With r2SCAN+rVV10, we obtain for ordered Rb0.5Na0.5NbSe2 (P-3m1) a lightest principal electron mass of 0.56 m_0, an electron effective mass in the heaviest direction of 1.50 m_0, a vertical energy gap from the conduction band edge to the next band up of 0.57 eV, a minimum energy separation to the next conduction band for states near the CBM of 0.34 eV, an energy separation between the CBM and the opposite-spin conduction band edge of 0.00 eV and a lowest hole effective mass in any crystal direction of 0.45 m_0. Experiment gives Sb2Se3 (Pnma) an electron mass of 2.2 m_e. Calculations on antimonselite (diantimony triselenide) with r2SCAN+rVV10 yield a lightest principal electron mass of 0.16 m_0, an electron effective mass in the heaviest direction of 6.45 m_0, a vertical energy gap from the conduction band edge to the next band up of 0.07 eV, a minimum energy separation to the next conduction band for states near the CBM of 0.00 eV, an energy separation between the CBM and the opposite-spin conduction band edge of 0.00 eV and a lowest hole effective mass in any crystal direction of 0.54 m_0. With r2SCAN, we obtain for thallous tungstate (Pnma) a lightest principal electron mass of 0.58 m_0, an electron effective mass in the heaviest direction of 0.97 m_0, a vertical energy gap from the conduction band edge to the next band up of 0.00 eV, a minimum energy separation to the next conduction band for states near the CBM of 0.00 eV, an energy separation between the CBM and the opposite-spin conduction band edge of 0.00 eV and a lowest hole effective mass in any crystal direction of 1.67 m_0. Calculations on Sr4Sb2Se (I-42d) with r2SCAN+rVV10 yield a lightest principal electron mass of 0.20 m_0, an electron effective mass in the heaviest direction of 1.23 m_0, a m*_DOS,e of 0.57 m_0, a vertical energy gap from the conduction band edge to the next band up of 0.26 eV, a minimum energy separation to the next conduction band for states near the CBM of 0.17 eV and an energy separation between the CBM and the opposite-spin conduction band edge of 0.00 eV.